First-principles data

| compound | symmetry | case | functional | typical distance from Nb to the nearest Nb [Å] | typical distance from Nb to the nearest Al [Å] | typical distance from Al to the nearest Al [Å] |
|---|---|---|---|---|---|---|
| Al₃Nb | I4/mmm | randomly placed Al atoms on Nb sites, D0_22 phase, defects on 12% of Nb sites, or 3.1 per 100 total sites | DFT (PBEsol) | 3.81 | 2.71 | 2.71 |